Calculated properties

Formula, Space group, Functional, Result
IrSrO3, R-3c, r2SCAN, "electrons per atom (filled shells, Ir 5d) 6.7; band centre from the Fermi level (filled shells, Ir 5d) -3.77 eV; electrons per atom (filled shells, O 2p) 5.0; band centre from the Fermi level (filled shells, O 2p) -4.27 eV"
CsEuMgSe3, Cmcm, r²SCAN+rVV10, nearest neighbours (Mg–Se) 2.55 Å; nearest neighbours (Eu–Se) 2.94 Å; nearest neighbours (Cs–Se) 3.62 Å
InBeKCl4, P21/m, r²SCAN+rVV10, "electrons per atom (filled shells, K 3p) 6.0; band centre from the valence band top (filled shells, K 3p) -12.34 eV; electrons per atom (filled shells, In 5s) 1.9; band centre from the valence band top (filled shells, In 5s) -1.61 eV; electrons per atom (filled shells, In 5p) 0.7; electrons per atom (filled shells, Cl 3p) 5.5"
IrSc2, Pnma, r2SCAN, energy of formation -0.83 eV/atom